Simulation summary

formula	symmetry	system	method	∫(ρ↑ − ρ↓) dV over the atom's Voronoi cell [electrons]	site-projected net spin of s character (PAW sphere) [electrons]	l = 1 component of the spin population in the atom's PAW sphere [electrons]	integrated d spin density inside the atomic PAW sphere [electrons]
diamond cubic Si	Fd-3m	B on Si's site next to a vacancy of Si, charge -1, spin 1, about C3v symmetry, nucleus: Si with 4 Si at 2.36 to 2.37 Å, 3.99 Å from the atom with the most spin, mean of 6 alike	HSE06 hybrid DFT	0.032	0.003	0.011	0.001